We ran HSE06 on r²SCAN+rVV10 geometries on Ba- and Ta-codoped o-Hf$_{0.5}$Zr$_{0.5}$O$_2$ (Pca2₁), Ba at 6.25% and Ta at 12.5% of the cation sublattice (σ = 0, Hf$_{13}$Zr$_{13}$Ta$_4$Ba$_2$O$_{64}$ SQS (one configuration), lowest path found for P reversal of 32 f.u., no constraint on the path) (remark: not checked against measurements; the saddle is unconfirmed) and found that its switching barrier is 3.5 meV per formula unit. When a surface O atom (bonded to Ir, and to Si of the adsorbate; 0.8 Å above the adsorbate-free surface's top heavy atom) beside intact adsorbed SiCl2 on (2×2) phase of fcc-site O on Ir(111) at 1/4 ML coverage (coverage = 0.98/nm2) is calculated with RPBE ΔSCF on r²SCAN+rVV10 geometries (remark: its lab check passed, but had no case like this; a bond of the surface opens), the core-level O 1s binding energy (from the Fermi level, calibrated to one measured line) is 529.23 eV. We ran HSE06 on r²SCAN geometries on an O atom (bonded to 2 In and 1 Ga; 3.03 Å from the defect) at interstitial H (charge -1; as H on metal; nearest metals Ga at 1.6 Å, In at 2.1 Å, Zn at 2.9 Å, Zn at 3.4 Å and Zn at 3.4 Å) in amorphous phase of In-Ga-Zn-O with 1:2:1 cation stoichiometry (remark: such values missed their lab check; a learned potential made the glass; usually not the lowest form at this charge; includes a lasting rearrangement of the glass) and found that its quadrupole coupling C_Q of ¹⁷O is 6.48 MHz. When C trapped at a vacancy of N in NbN in P-6m2 (C next to 6 Nb and 2 N, including the vacancy's formation, C taken from CH4 with release of H2, removed N referred to the pure element) is calculated with r2SCAN (remark: not checked against measurements), the solution energy (without zero-point energy) is 3.13 eV and the solution energy (with zero-point energy) is 2.58 eV. When the reaction chd* → cyclo[CH2CHCHCHCHCH]* + H* on Ru(0001) precovered with 1.3 PhEt per nm² (1.59 nm² cell, PhEt: ethylbenzene, chd: 1,3-cyclohexadiene) is calculated with optB88-vdW//rev-vdW-DF2 (remark: the same calculation in rev-vdW-DF2 missed its lab check on clean surfaces' barriers; any barrier to entering the layer is left out), the energy of the transition state relative to the gas-phase reactant is -1.83 eV. We ran HSE06 on r²SCAN geometries on a Zn atom (with a share of the trapped electrons; neighbours O at 1.92, 1.99 and 2.04 Å; nearest metal Zn at 2.51 Å; 1.68 Å from the defect) at an O vacancy (charge 0; the missing O was bonded to 1 In, 1 Ga and 2 Zn; nearest metals Zn at 1.7 Å, In at 1.7 Å, Zn at 1.8 Å, Ga at 2.4 Å and Ga at 3.6 Å) in amorphous phase of In-Ga-Zn-O with 1:4:1 cation stoichiometry (remark: such values missed their lab check; a learned potential made the glass) and found that its quadrupole coupling C_Q of ⁶⁷Zn is 15.1 MHz and its field-gradient asymmetry η is 0.75. We ran RPBE//rev-vdW-DF2 on HfHNF* → HfHF* + N* on the Hf/N-terminated HfN(100) surface and found that its activation barrier from the adsorbed reactant is 3.16 eV. When an O atom (bonded to 1 In and 2 Ga; 2.91 Å from the defect) at an O vacancy (charge +2; the missing O was bonded to 3 In and 1 Ga; nearest metals In at 2.4 Å, In at 2.5 Å, Ga at 2.7 Å, In at 2.7 Å and Ga at 3.2 Å) in amorphous In-Ga-O with In:Ga = 1:1 is calculated with LAK on r²SCAN geometries (remark: such values missed their lab check; a learned potential made the glass; the structure isn't a minimum in HSE06), the quadrupole coupling C_Q of ¹⁷O is 5.90 MHz.